NiSc7Cl12 (R-3) by r²SCAN => minimum Ni–Sc interatomic distance 2.41 Å, minimum Sc–Cl interatomic distance 2.57 Å
CdSbP (No. 5), temp. 600 K by r²SCAN+rVV10 => ω at 50% κ<sub>ph</sub> accumulation 27 cm⁻¹, ω at 90% κ<sub>ph</sub> accumulation 73 cm⁻¹
TiVO3 (R3c) by r²SCAN+U and HSE06 => effective e<sub>33</sub> along the optimum direction 3.17 C/m2, effective d<sub>33</sub> along the optimum direction 13.4 pC/N, largest shear component of the piezoelectric strain tensor 26.8 pC/N, hydrostatic d coefficient magnitude 9.0 pC/N, maximum longitudinal piezoelectric voltage coefficient g<sub>33</sub>* 41.8 mV m/N, largest squared thickness coupling factor 10.5 %
Ca<sub>3</sub>MnO<sub>4</sub> (No. 12), temp. 300 K by r²SCAN+U => median free path ℓ of the phonons that carry heat 11 nm, median speed of heat-carrying phonons 3.9 km/s, median phonon lifetime (heat-carrying modes) 3.0 ps
CaSn<sub>2</sub>S<sub>3</sub> (No. 139), p-type conduction by r²SCAN+SOC (remark: The undoped crystal's own electrons and holes change the coefficient by 10 μV/K or more up to 10¹⁹ per cm³ at 600 K and up to 10¹⁹ at 900 K, and the second set's often at heavier doping and lower temperature too. Those values hang on the gap, and on giving electrons and holes the same relaxation time. r2SCAN usually makes a gap too narrow. HSE06 gives these bands a gap of 0.47 eV) => thermopower S with 1e+18 carriers/cm³ at 900 K 82 μV/K, thermopower S with 1e+19 carriers/cm³ at 900 K 180 μV/K, thermopower S with 1e+20 carriers/cm³ at 900 K 165 μV/K, thermopower S with 1e+21 carriers/cm³ at 900 K 65 μV/K
CsGdCdTe3 (Cmcm), at 300 K by r²SCAN+rVV10 => phonon thermal conductivity (κ<sub>ph</sub>) 1.0 W m-1 K-1, κ<sub>L</sub> (isotopically pure) 1.0 W m-1 K-1, polycrystalline lattice thermal conductivity (100 nm grain size) 0.81 W m-1 K-1, lattice thermal diffusivity α<sub>L</sub> 0.92 mm²/s, isochoric volumetric heat capacity 1.09 MJ/(m³ K), anharmonic phonon linewidth as a percentage of phonon frequency (weighted by heat capacity) 2.2
Ba3Pb2(BO3)3Cl (C2221) by r²SCAN (remark: without LO-TO splitting) => highest-frequency Γ mode without LO–TO splitting 1279 cm⁻¹
YCuS<sub>2</sub> (No. 19) by r²SCAN => clamped-ion dielectric permittivity ε(∞) 7.80, lattice contribution to the permittivity ε<sub>latt</sub> 8.76, index of refraction 2.79, n<sub>max</sub> − n<sub>min</sub> 0.201, below-gap reflectance 0.223, α<sub>e</sub> 13.3 Å³ per formula unit
Sr<sub>3</sub>CaMn<sub>2</sub>O<sub>5</sub>S<sub>2</sub> (No. 119), temp. 300 K by r²SCAN => median phonon group velocity (heat-carrying modes, κ<sub>max</sub> direction) 2.3 km/s, median τ<sub>ph</sub> (heat carriers, highest-κ direction) 5.2 ps
CuMgCoO<sub>4</sub> (No. 74), temp. 600 K by r²SCAN+U => intragrain lattice thermal conductivity along a for a grain size of 100 nm 10 W m-1 K-1, lattice thermal conductivity along the b axis within a single 100 nm grain 9.8 W m-1 K-1, c-axis κ<sub>ph</sub> within one 100 nm crystallite 9.5 W m-1 K-1
LaPtSbO<sub>6</sub> (No. 149), temp. 300 K by r²SCAN => wavenumber below which modes carry 50% of the heat in a polycrystal with 100 nm grains 77 cm⁻¹, wavenumber below which modes carry 90% of the heat in a polycrystal with 100 nm grains 207 cm⁻¹
AgGaSnSe4 (I-4) by r²SCAN and r²SCAN+rVV10 => largest electro-optic tensor element r<sub>ij</sub> 6.15 pm/V, (n³r)_max 129 pm/V, maximum n³r/ε with ε along the applied field 12.8 pm/V
TlGdTe<sub>2</sub> (No. 166) by r²SCAN+rVV10 and PBEsol => highest infrared-active longitudinal optical mode frequency 156 cm⁻¹
Mn<sub>4</sub>SiO<sub>7</sub> (No. 173), temp. 600 K by r²SCAN+U => intragrain lattice thermal conductivity along a for a grain size of 100 nm 1.5 W m-1 K-1, lattice thermal conductivity along the b axis within a single 100 nm grain 1.5 W m-1 K-1, c-axis κ<sub>ph</sub> within one 100 nm crystallite 3.2 W m-1 K-1
MnGa<sub>2</sub>Te<sub>3</sub>S (No. 1), temp. 300 K by r²SCAN+rVV10 => ω at 50% κ<sub>ph</sub> accumulation 32 cm⁻¹, ω at 90% κ<sub>ph</sub> accumulation 62 cm⁻¹
Nb<sub>10</sub>Si<sub>6</sub>C (No. 162) by r²SCAN => pressure derivative of the highest mode frequency 3.5 cm-1/GPa, Grueneisen coefficient of the highest-lying vibrational mode 1.29, min. Grüneisen γ (modes ≥ 50 cm-1) 0.8, incompressibility 211 GPa